Calculations on Zr4InC2S in P-6m2 with r²SCAN yield a unit cell dimension a of 3.396 Å, a c of 13.59 Å, a crystal density of 6.554 g/cm^3, a ⟨d_NN⟩ of 2.468 Å and a shortest nearest-neighbor distance of 2.310 Å.
Calculations on beryllium substituting for silicon (4-fold site) in benitoite-type BaSi4O9 (1 out of 8) with HSE yield a unit cell dimension a of 6.530 Å, a c of 9.348 Å, a mean distance between the dopant and its 4 nearest neighbours of 1.634 Å and a relative change in mean atomic volume of 0.168 %.
With r²SCAN+rVV10, we obtain for Al substituting for Sn (site 2 of 2) in Sn2BiTaO6 in R3 (1 in 8) a unit cell dimension a of 5.493 Å, a c of 19.12 Å, a mean distance between the dopant and its 3 nearest neighbours of 1.868 Å and a relative change in mean atomic volume of -5.698 %.
With GGA-PBEsol, we obtain for barium substituting for cesium in Cs2U2O7 in C2/m (16.7% Ba substitution) a unit cell dimension a of 14.44 Å, a b-axis length of 4.282 Å, a c of 7.301 Å, a mean distance between the dopant and its 7 nearest neighbours of 2.836 Å and a relative change in mean atomic volume of -3.283 %.
With r²SCAN, we obtain for aluminum substituting for germanium in GeSi11 in R3 (1 out of 4) a unit cell dimension a of 6.662 Å, a c of 19.10 Å, a mean distance between the dopant and its 4 nearest neighbours of 2.427 Å and a relative change in mean atomic volume of 0.285 %.
With GGA-PBEsol, we obtain for UPt2Si2 in Fmmm a unit cell dimension a of 5.556 Å, a b-axis length of 5.782 Å and a c of 10.28 Å.
With r²SCAN, we obtain for tantalum substituting for zirconium in ZrRu3C in Pm-3m (1 out of 8) a unit cell dimension a of 4.066 Å, a mean distance between the dopant and its 12 nearest neighbours of 2.825 Å and a relative change in mean atomic volume of -0.455 %.
With r²SCAN, we obtain for palladium substituting for zinc in LN-type ZnSnO3 (1 out of 8) a unit cell dimension a of 5.291 Å, a c of 14.06 Å, a mean distance between the dopant and its 3 nearest neighbours of 2.177 Å and a relative change in mean atomic volume of 1.096 %.
Calculations on Li2BeSiSe4 in I-4 with r²SCAN yield a unit cell dimension a of 5.798 Å and a c of 10.02 Å.
Calculations on magnesium substituting for titanium in L12 TiAl3 (1 out of 8) with r²SCAN yield a unit cell dimension a of 3.972 Å, a mean distance between the dopant and its 12 nearest neighbours of 2.833 Å and a relative change in mean atomic volume of 1.204 %.
With GGA-PBEsol, we obtain for a film, in (001) orientation, of LaPd4Sn6 (thickness: approx. 10 Å, indexing: ordered cell) a unit cell dimension a of 6.989 Å, a ⟨d_NN⟩ of 2.679 Å and a thickness between the outermost atoms of 9.149 Å.
Calculations on Hg2Zn3Se2Te3 in R3m with HSE yield a unit cell dimension a of 4.358 Å, a c of 53.09 Å, a crystal density of 6.494 g/cm^3, a ⟨d_NN⟩ of 2.584 Å and a shortest nearest-neighbor distance of 2.457 Å.